{"compound": "one Na atom on a substrate-free 1H-MoS₂ single layer with an isolated S vacancy in the upper atomic plane of S", "method": "HSE06+rVV10 on r2SCAN+rVV10 geometries", "remark": "the same calculation in r2SCAN+rVV10 missed its lab check", "E_sheet + E_free atom − E_sheet+atom at the most stable site [eV]": 2.63, "ΔETS for atom permeation, referenced to the gas-phase atom [eV]": 4.85, "ΔE at the most stable site, relative to an adatom on the defect-free sheet [eV]": -1.16, "ETS for penetration vs. adatom on the pristine sheet [eV]": 6.32}
{"compound": "one Cu atom on free-standing graphene with a divacancy whose 4 rim atoms are replaced by N", "method": "rev-vdW-DF2 on r2SCAN+rVV10 geometries", "remark": "the same calculation in r2SCAN+rVV10 missed its lab check", "E_sheet + E_free atom − E_sheet+atom at the most stable site [eV]": 5.24, "ΔE at the most stable site, relative to an adatom on the defect-free sheet [eV]": -4.86}
{"compound": "one Cr atom on free-standing monolayer h-BN with a divacancy", "method": "RPBE on r2SCAN+rVV10 geometries", "remark": "the same calculation in r2SCAN+rVV10 missed its lab check", "E_sheet + E_free atom − E_sheet+atom at the most stable site [eV]": 5.95, "ΔETS for atom permeation, referenced to the gas-phase atom [eV]": -5.75, "ΔE at the most stable site, relative to an adatom on the defect-free sheet [eV]": -6.08, "ETS for penetration vs. adatom on the pristine sheet [eV]": -5.89}
{"compound": "one Sn atom on free-standing monolayer h-BN with a four-atom hole (one N and its three neighbours) whose 6 rim atoms each carry one H", "method": "HSE06+rVV10 on r2SCAN+rVV10 geometries", "remark": "the same calculation in r2SCAN+rVV10 missed its lab check", "E_sheet + E_free atom − E_sheet+atom at the most stable site [eV]": 0.66, "ΔETS for atom permeation, referenced to the gas-phase atom [eV]": 1.15, "ΔE at the most stable site, relative to an adatom on the defect-free sheet [eV]": -0.13, "ETS for penetration vs. adatom on the pristine sheet [eV]": 1.68}
{"compound": "one Ir adatom on free-standing monolayer 1H-MoS₂ with a 21.8° pentagon-heptagon tilt boundary containing Mo-Mo bonds", "method": "rev-vdW-DF2 on r2SCAN+rVV10 geometries", "remark": "the same calculation in r2SCAN+rVV10 missed its lab check", "E_sheet + E_free atom − E_sheet+atom at the most stable site [eV]": 6.50, "ΔETS for atom permeation, referenced to the gas-phase atom [eV]": -5.41, "ΔE at the most stable site, relative to an adatom on the defect-free sheet [eV]": -3.05, "ETS for penetration vs. adatom on the pristine sheet [eV]": -1.95}
{"compound": "single K atom on freestanding 1H-WS₂ monolayer with two adjacent S vacancies in the top S layer", "method": "RPBE on r2SCAN+rVV10 geometries", "remark": "the same calculation in r2SCAN+rVV10 missed its lab check", "E_sheet + E_free atom − E_sheet+atom at the most stable site [eV]": 2.16, "ΔETS for atom permeation, referenced to the gas-phase atom [eV]": 8.22, "ΔE at the most stable site, relative to an adatom on the defect-free sheet [eV]": -1.41, "ETS for penetration vs. adatom on the pristine sheet [eV]": 8.97}
{"compound": "copper (Cu)", "space_group": "Fm-3m, no. 225", "system": "W_Cu + N_i defect complex, 108-site supercell, pair separation 3.15 Å, 3 common host neighbors, N coordinated by 6 Cu", "method": "PBEsol on rescaled r2SCAN geometries", "remark": "not checked against measurements", "binding energy of the complex (positive if association is favoured) [eV]": -0.156}
{"compound": "Pt single atom on a free-standing 1H-TaS₂ monolayer with a single O-for-S substitution in the top S layer", "method": "r2SCAN+rVV10 on rev-vdW-DF2 geometries", "remark": "this method missed its lab check; noisy, as this method makes the sheet falsely magnetic", "E_sheet + E_free atom − E_sheet+atom at the most stable site [eV]": 4.66, "ΔETS for atom permeation, referenced to the gas-phase atom [eV]": -2.00, "ΔE at the most stable site, relative to an adatom on the defect-free sheet [eV]": -0.93, "ETS for penetration vs. adatom on the pristine sheet [eV]": 1.73}
{"compound": "one tin atom on an unsupported, defect-free monolayer of GaS", "method": "HSE06+rVV10 on r2SCAN+rVV10 geometries", "remark": "the same calculation in r2SCAN+rVV10 missed its lab check", "E_sheet + E_free atom − E_sheet+atom at the most stable site [eV]": 0.79, "ΔETS for atom permeation, referenced to the gas-phase atom [eV]": 1.16}
{"compound": "Co single atom on pristine 1T-phase PtS₂ monolayer, free-standing", "method": "RPBE on r2SCAN+rVV10 geometries", "remark": "the same calculation in r2SCAN+rVV10 missed its lab check", "E_sheet + E_free atom − E_sheet+atom at the most stable site [eV]": 2.55, "ΔETS for atom permeation, referenced to the gas-phase atom [eV]": -0.04}
{"compound": "one Pd atom on free-standing pristine monolayer 1T-TiS2", "method": "r2SCAN+rVV10", "remark": "this method missed its lab check", "E_sheet + E_free atom − E_sheet+atom at the most stable site [eV]": 3.69, "ΔETS for atom permeation, referenced to the gas-phase atom [eV]": -1.34, "relative energy of the deepest site (zero: Pd atom in its bulk) [eV]": 0.75, "ETS for penetration vs. bulk Pd [eV]": 3.10}
{"compound": "Zr single atom on suspended monolayer h-BN with a single V_B defect", "method": "HSE06+rVV10 on r2SCAN+rVV10 geometries", "remark": "the same calculation in r2SCAN+rVV10 missed its lab check", "E_sheet + E_free atom − E_sheet+atom at the most stable site [eV]": 12.41, "ΔETS for atom permeation, referenced to the gas-phase atom [eV]": -10.28, "ΔE at the most stable site, relative to an adatom on the defect-free sheet [eV]": -11.30, "ETS for penetration vs. adatom on the pristine sheet [eV]": -9.17}
{"compound": "Al", "space_group": "Fm-3m", "system": "Mn-F pair (Mn on Al's site and F off-centre on a vacant Al site), 108-site supercell, 4.40 Å apart, on lattice sites 4.88 Å apart, sharing 1 host neighbour, F beside 3 Al", "method": "r²SCAN", "remark": "this method missed its lab check on indium's pairs in Cu and Ag; may include binding to the vacancy beside F; may not be converged with the k-mesh", "binding energy of the complex (positive if association is favoured) [eV]": 0.019}
{"compound": "single Co atom on freestanding 1T-ZrS₂ monolayer with two S vacancies at nearest sites on opposite faces", "method": "HSE06+rVV10 on r2SCAN+rVV10 geometries", "remark": "the same calculation in r2SCAN+rVV10 missed its lab check; the empty opening is metastable", "E_sheet + E_free atom − E_sheet+atom at the most stable site [eV]": 3.33, "ΔETS for atom permeation, referenced to the gas-phase atom [eV]": -1.91, "ΔE at the most stable site, relative to an adatom on the defect-free sheet [eV]": -0.29, "ETS for penetration vs. adatom on the pristine sheet [eV]": 1.13}
{"compound": "one Co atom on free-standing monolayer 1H-MoSe2 with a vacancy of one Mo and all its six Se neighbours", "method": "rev-vdW-DF2 on r2SCAN+rVV10 geometries", "remark": "the same calculation in r2SCAN+rVV10 missed its lab check; includes a lasting relaxation of the sheet; the empty opening is metastable", "E_sheet + E_free atom − E_sheet+atom at the most stable site [eV]": 5.65, "ΔE at the most stable site, relative to an adatom on the defect-free sheet [eV]": -3.32}
{"compound": "Nb single atom on pristine 1T-phase HfS₂ monolayer, free-standing", "method": "rev-vdW-DF2 on r2SCAN+rVV10 geometries", "remark": "the same calculation in r2SCAN+rVV10 missed its lab check; may not be converged", "E_sheet + E_free atom − E_sheet+atom at the most stable site [eV]": 5.27, "ΔETS for atom permeation, referenced to the gas-phase atom [eV]": -2.58}
{"compound": "one Ga atom on free-standing monolayer h-BN with a single B vacancy whose 3 rim atoms are replaced by O", "method": "HSE06+rVV10 on r2SCAN+rVV10 geometries", "remark": "the same calculation in r2SCAN+rVV10 missed its lab check", "E_sheet + E_free atom − E_sheet+atom at the most stable site [eV]": 0.42, "ΔETS for atom permeation, referenced to the gas-phase atom [eV]": 2.90, "ΔE at the most stable site, relative to an adatom on the defect-free sheet [eV]": -0.11, "ETS for penetration vs. adatom on the pristine sheet [eV]": 3.21}
{"compound": "single Al atom on freestanding 1H-MoS₂ monolayer with two adjacent S vacancies in the top S layer", "method": "HSE06+rVV10 on r2SCAN+rVV10 geometries", "remark": "the same calculation in r2SCAN+rVV10 missed its lab check", "E_sheet + E_free atom − E_sheet+atom at the most stable site [eV]": 3.16, "ΔETS for atom permeation, referenced to the gas-phase atom [eV]": -0.50, "ΔE at the most stable site, relative to an adatom on the defect-free sheet [eV]": -1.48, "ETS for penetration vs. adatom on the pristine sheet [eV]": 1.18}
{"compound": "metallic silver (Ag)", "space_group": "Fm-3m, no. 225", "system": "pair of substitutional In and Rh atoms on the Ag sublattice, 5.05 Å pair in a 108-site cell, parent sites 5.03 Å apart, 2 host atoms common to both first shells", "method": "RPBE on rescaled r2SCAN geometries", "remark": "the same calculation in r2SCAN missed its lab check on indium's pairs in Cu and Ag; may not be converged with the k-mesh", "binding energy of the complex (positive if association is favoured) [eV]": -0.020}
{"compound": "Ca single atom on pristine 1T-phase HfSe₂ monolayer, free-standing", "method": "HSE06+rVV10 on r2SCAN+rVV10 geometries", "remark": "the same calculation in r2SCAN+rVV10 missed its lab check; may not be converged", "E_sheet + E_free atom − E_sheet+atom at the most stable site [eV]": 3.09, "ΔETS for atom permeation, referenced to the gas-phase atom [eV]": 1.39}
{"compound": "one Mn atom on free-standing pristine monolayer h-BN", "method": "r2SCAN+rVV10", "remark": "this method missed its lab check", "E_sheet + E_free atom − E_sheet+atom at the most stable site [eV]": 0.17, "ΔETS for atom permeation, referenced to the gas-phase atom [eV]": 6.04, "relative energy of the deepest site (zero: Mn atom in its bulk) [eV]": 3.29, "ETS for penetration vs. bulk Mn [eV]": 9.50}
{"compound": "one Bi atom on a substrate-free 1H-NbS₂ single layer with an isolated S vacancy in the upper atomic plane of S", "method": "rev-vdW-DF2", "remark": "the same calculation in r2SCAN+rVV10 missed its lab check", "E_sheet + E_free atom − E_sheet+atom at the most stable site [eV]": 2.96, "ΔETS for atom permeation, referenced to the gas-phase atom [eV]": 1.81, "relative energy of the deepest site (zero: Bi atom in its bulk) [eV]": -0.18, "ETS for penetration vs. bulk Bi [eV]": 4.60, "ΔE at the most stable site, relative to an adatom on the defect-free sheet [eV]": -0.12, "ETS for penetration vs. adatom on the pristine sheet [eV]": 4.66}
{"compound": "elemental ruthenium (Ru)", "space_group": "P6₃/mmc, no. 194", "system": "pair of H atoms occupying interstitial sites, separated by 3.47 Å, 1 host atom adjacent to both, 6 Ru around each H, 96-site supercell", "method": "RPBE on rescaled r2SCAN geometries", "remark": "not checked against measurements", "binding energy of the complex (positive if association is favoured) [eV]": -0.013}
{"compound": "single Ca atom on freestanding monolayer h-BN with a tetravacancy (one N and its three nearest neighbours missing)", "method": "r2SCAN+rVV10", "remark": "this method missed its lab check", "E_sheet + E_free atom − E_sheet+atom at the most stable site [eV]": 9.39, "relative energy of the deepest site (zero: Ca atom in its bulk) [eV]": -7.15, "ΔE at the most stable site, relative to an adatom on the defect-free sheet [eV]": -9.19}
{"compound": "one Na atom on free-standing pristine monolayer InSe", "method": "RPBE on r2SCAN+rVV10 geometries", "remark": "the same calculation in r2SCAN+rVV10 missed its lab check; may not be converged", "E_sheet + E_free atom − E_sheet+atom at the most stable site [eV]": 0.99, "ΔETS for atom permeation, referenced to the gas-phase atom [eV]": 1.44}
{"compound": "one In atom on free-standing pristine monolayer h-BN", "method": "RPBE on r2SCAN+rVV10 geometries", "remark": "the same calculation in r2SCAN+rVV10 missed its lab check", "E_sheet + E_free atom − E_sheet+atom at the most stable site [eV]": -0.10, "ΔETS for atom permeation, referenced to the gas-phase atom [eV]": 8.84}
{"compound": "one Ta atom on free-standing monolayer 1H-MoS2 with Nb in place of one Mo", "method": "RPBE on r2SCAN+rVV10 geometries", "remark": "the same calculation in r2SCAN+rVV10 missed its lab check; a lower state that displaces an atom of the sheet isn't counted", "E_sheet + E_free atom − E_sheet+atom at the most stable site [eV]": 4.08, "ΔE at the most stable site, relative to an adatom on the defect-free sheet [eV]": -1.77}
{"compound": "single Pd atom on freestanding monolayer h-BN with a tetravacancy (one N and its three nearest neighbours missing)", "method": "rev-vdW-DF2 on r2SCAN+rVV10 geometries", "remark": "the same calculation in r2SCAN+rVV10 missed its lab check", "E_sheet + E_free atom − E_sheet+atom at the most stable site [eV]": 4.92, "ΔE at the most stable site, relative to an adatom on the defect-free sheet [eV]": -3.81}
{"compound": "lone chromium adatom on suspended monolayer graphene with a subnanometre pore of one missing C6 ring, its 6 rim atoms replaced by oxygen", "method": "r2SCAN+rVV10", "remark": "this method missed its lab check", "E_sheet + E_free atom − E_sheet+atom at the most stable site [eV]": 1.44, "relative energy of the deepest site (zero: Cr atom in its bulk) [eV]": 2.31, "ΔE at the most stable site, relative to an adatom on the defect-free sheet [eV]": -1.02}
{"compound": "single hafnium adatom on suspended monolayer MoS₂ (1H polytype) without defects", "method": "RPBE on r2SCAN+rVV10 geometries", "remark": "the same calculation in r2SCAN+rVV10 missed its lab check; a lower state that displaces an atom of the sheet isn't counted", "E_sheet + E_free atom − E_sheet+atom at the most stable site [eV]": 2.04}
{"compound": "one Ir atom on free-standing monolayer 1H-MoSe2 with O in place of one Se of the upper face", "method": "HSE06+rVV10 on r2SCAN+rVV10 geometries", "remark": "the same calculation in r2SCAN+rVV10 missed its lab check", "E_sheet + E_free atom − E_sheet+atom at the most stable site [eV]": 3.44, "ΔETS for atom permeation, referenced to the gas-phase atom [eV]": -2.03, "ΔE at the most stable site, relative to an adatom on the defect-free sheet [eV]": -0.63, "ETS for penetration vs. adatom on the pristine sheet [eV]": 0.78}
{"compound": "single P atom on freestanding 1L h-BN with one V_B defect", "method": "RPBE-D3(0) on r2SCAN+rVV10 geometries", "remark": "barely checked against measurements", "E_bind at the global-minimum site (free-atom reference, bound states positive) [eV]": 10.15, "energy relative to an adatom on the pristine sheet (at its deepest site) [eV]": -10.01}